r²SCAN-D4//ωB97X-D3(BJ) gives the reactant complex of the gas-phase insertion MoH2(EtCp)2 + SiH2 → MoH(EtCp)2(SiH3) (multiplicity: singlet) (remark: not checked against measurements) a ΔH(298 K) relative to separated reactants of -128.9 kJ mol⁻¹. PBE0-D3(BJ)//ωB97X-D3(BJ) predicts that the product complex of the gas-phase ligand exchange TiHCpCl2 + SiH4 → TiH2CpCl + SiH3Cl (multiplicity: singlet) (remark: not checked against measurements) has a ΔH(298 K) relative to separated reactants of 32.4 kJ mol⁻¹. PW6B95-D3(BJ)//ωB97X-D3(BJ) gives the reactant complex of the gas-phase abstraction Ta((CH3)3CN)(N(CH3)2)3 + OH → Ta((CH3)3CN)(CH3NCH2)(N(CH3)2)2 + H2O (multiplicity = 2) (remark: not checked against measurements) a ΔH(298 K) relative to separated reactants of -210.9 kJ mol⁻¹. PBE0-D3(BJ)//ωB97X-D3(BJ) gives the product complex for the gas-phase ligand-exchange reaction TaH(CH3)3Cl + AlH3 → TaH2(CH3)3 + AlH2Cl (multiplicity: singlet) (remark: not checked against measurements) a ΔH(298 K) relative to separated reactants of -183.6 kJ mol⁻¹. PBE0-D3(BJ)//ωB97X-D3(BJ) predicts that the product complex for the gas-phase ligand-exchange reaction TaH(CH3)2Cl2 + AlH3 → TaH2(CH3)Cl2 + AlH2(CH3) (multiplicity: singlet) (remark: not checked against measurements) has a ΔH(298 K) relative to separated reactants of -116.0 kJ mol⁻¹. PW6B95-D3(BJ)//ωB97X-D3(BJ) gives an intermediate of the gas-phase ligand exchange MoO2Cl2 + BBr3 → MoO2BrCl + BBr2Cl (singlet, with both the old and the new bonds) (remark: not checked against measurements) a ΔH(298 K) relative to separated reactants of 23.6 kJ mol⁻¹. PW6B95-D3(BJ)//ωB97X-D3(BJ) gives the pre-reactive complex for the protonolysis reaction Ni(NH2)Cl + NH3 → Ni(NH2)2 + HCl in the gas phase (triplet spin state) (remark: not checked against measurements) a ΔH(298 K) relative to separated reactants of -93.5 kJ mol⁻¹. PW6B95-D3(BJ)//ωB97X-D3(BJ) gives the pre-reactive complex for the protonolysis reaction RhCl3 + CH3CH2OH → Rh(CH3CH2O)Cl2 + HCl in the gas phase (multiplicity: singlet) (remark: not checked against measurements; a ground state's spin is unsure) a ΔH(298 K) relative to separated reactants of -105.0 kJ mol⁻¹. PBE0-D3(BJ)//ωB97X-D3(BJ) gives the pre-abstraction complex for WO2Cl2 + GeH3 → WO2Cl + GeH3Cl (gas phase) (multiplicity = 2) (remark: not checked against measurements; strong spin-orbit coupling is left out) a ΔH(298 K) relative to separated reactants of -24.6 kJ mol⁻¹. PW6B95-D3(BJ)//ωB97X-D3(BJ) gives the pre-abstraction complex for WF6 + GeH3 → WF5 + GeH3F (gas phase) (multiplicity = 2) (remark: not checked against measurements; strong spin-orbit coupling is left out) a ΔH(298 K) relative to separated reactants of -3.4 kJ mol⁻¹. r²SCAN-D4//ωB97X-D3(BJ) gives an intermediate species formed as RhClF5 and HCl undergo gas-phase protonolysis to RhCl2F4 and HF (quartet, whose only reacting bonds are the old Rh-F and the new H-F, off the path) (remark: not checked against measurements) a ΔH(298 K) relative to separated reactants of -41.1 kJ mol⁻¹. ωB97M-V//ωB97X-D3(BJ) gives the reactant complex (RC) of the silylation CuI(g) + SiH2Cl2(g) → Cu(SiHCl2)(g) + HI(g) (multiplicity: singlet) (remark: not checked against measurements) a ΔH(298 K) relative to separated reactants of -71.8 kJ mol⁻¹.